Computed values

The reaction Al* + F* + C2H6(g) → Al(C2H5)* + HF(g) at a top Al atom (originally bonded to 3 F and 3 O) on fluorinated α-Al2O3(0001), with 10.2 F per nm² (in a rebuilt form of the surface, 1.37 nm² cell) was studied in RPBE//r²SCAN+rVV10 (remark: not checked against measurements; a state may be metastable; the starting site has a lower form; the surface has many rebuilt forms, and lower ones may exist), where its ligand uptake energy (negative = exothermic) equals 1.98 eV.

Within RPBE//r²SCAN+rVV10, the reaction HfCl3* + F* + SiCl4(g) → HfCl4* + SiFCl3(g) at a top Hf atom (originally bonded to 6 F) on amorphous-phase HfOF2 (surface area of 1.39 nm² per cell) (remark: not checked against measurements; a state may be metastable; one site of one small amorphous model) is found to have a ligand uptake energy (negative = exothermic) of 0.18 eV.

The reaction La(CH3COO)2* + F* + CH3COOH(g) → La(CH3COO)3* + HF(g) at a top La atom (originally bonded to 9 F) on LaF3(0001) (1.33 nm² cell) was studied in ωB97M-V//r²SCAN+rVV10 (remark: not checked against measurements), where its ligand uptake energy (negative = exothermic) equals -0.19 eV.

The reaction Zr(NMe2)* + F* + HNMe2(g) → Zr(NMe2)2* + HF(g) at the added Zr atom (originally bonded to 6 F) on β-ZrF4(100) with one added ZrF4 unit (1.54 nm² cell) was studied in HSE06-D3(BJ)//r²SCAN+rVV10 (remark: not checked against measurements; a state may be metastable), where its ligand uptake energy (negative = exothermic) equals 0.95 eV.